First-principles data

Si(110), with one H on each top Si atom, etch step (*Si)(*SiH)2SiH + H2O(g) + H2O(g) → (*Si)(*SiH)2Si(OH) + H2(g) + H2O(g) (H2O replacing H, with a second H2O as the proton's relay), 1.25 nm² cell
functional: HSE06-D3(BJ)//r²SCAN+rVV10 with a CCSD(T) cluster correction
remark: not checked against measurements
ΔE_ads of the co-adsorbed reactant pair (negative if favorable): -0.46 eV
overall reaction energy (isolated reactants to isolated products): -0.54 eV
adsorbed product complex energy with respect to the isolated reactants: -0.83 eV
energy change on desorption of both gaseous product molecules: 0.29 eV